DFT results

compound  system  theory  remark  ¹⁷O QCC (C_Q) [MHz]
low-density amorphous InGaZnO$_{4}$ (5.24 g/cm³)  O atom (bonded to 2 In and 1 Ga; 3.13 Å from the defect) at an O vacancy holding one H (charge -1; as H on metal; the missing O was bonded to 2 In and 2 Zn; nearest metals Zn at 2.1 Å, In at 2.2 Å, In at 2.3 Å, Zn at 2.3 Å and Ga at 3.4 Å)  HSE06 on r2SCAN geometries  such values missed their lab check; a learned potential made the glass; it may ionize in a larger cell; metals trap two of the electrons, and in HSE06 such forms are almost never as stable as charge +1  4.97